DFT results

orthorhombic U2Zr7C5N4 [#71] by r2SCAN -> largest atom-resolved magnetic moment 0.57 μB, net magnetization 0.00 T, absolute value of the spin polarization at EF 0.00 %, lowest energy among non-FM spin configurations, referenced to FM -15 meV per magnetic atom
tetragonal MnCo10Ga9 [#87] by r2SCAN (remark: the magnetic order is undecided) -> largest atom-resolved magnetic moment 3.45 μB, net magnetization 0.33 T, absolute value of the spin polarization at EF 36 %, lowest energy among non-FM spin configurations, referenced to FM 2 meV per magnetic atom
monoclinic GaCrO3 [#12] by HSE06 -> largest atom-resolved magnetic moment 2.45 μB, net magnetization 0.00 T, lowest energy among non-FM spin configurations, referenced to FM -4 meV per magnetic atom
triclinic Cu5GaGe5BO18 [#1] by r2SCAN+U -> largest atom-resolved magnetic moment 0.70 μB, net magnetization 0.00 T, lowest energy among non-FM spin configurations, referenced to FM -24 meV per magnetic atom
ThCoC [P42/mmc] by r2SCAN -> largest atom-resolved magnetic moment 0.83 μB, net magnetization 0.00 T, absolute value of the spin polarization at EF 0.00 %, lowest energy among non-FM spin configurations, referenced to FM -13 meV per magnetic atom
hexagonal MnSe [#186] by r2SCAN+rVV10 -> largest atom-resolved magnetic moment 4.24 μB, net magnetization 0.00 T, lowest energy among non-FM spin configurations, referenced to FM -131 meV per magnetic atom
monoclinic La7O6(O2)5 [#12] by r2SCAN (remark: the magnetic order is undecided) -> largest atom-resolved magnetic moment 0.33 μB, net magnetization 0.03 T, lowest energy among non-FM spin configurations, referenced to FM 0.0 meV per magnetic atom
orthorhombic Co3BeGe2 [#38] by r2SCAN -> largest atom-resolved magnetic moment 1.22 μB, net magnetization 0.00 T, absolute value of the spin polarization at EF 0.00 %, lowest energy among non-FM spin configurations, referenced to FM -11 meV per magnetic atom
TiFeSi [P-62m] by r2SCAN+rVV10 -> largest atom-resolved magnetic moment 1.97 μB, net magnetization 0.00 T, absolute value of the spin polarization at EF 0.00 %
AgMo2(PO4)3 [C2/c] by r2SCAN+rVV10 -> largest atom-resolved magnetic moment 1.07 μB, net magnetization 0.00 T
triclinic BaCeGd11Cu3O24 [#1] by HSE06 (remark: the magnetic order is undecided) -> largest atom-resolved magnetic moment 6.87 μB, net magnetization 0.14 T, lowest energy among non-FM spin configurations, referenced to FM -2 meV per magnetic atom
hexagonal Ba2NiIrO6 [#187] by r2SCAN+U -> largest atom-resolved magnetic moment 1.75 μB, net magnetization 0.00 T, absolute value of the spin polarization at EF 0.00 %, lowest energy among non-FM spin configurations, referenced to FM -4 meV per magnetic atom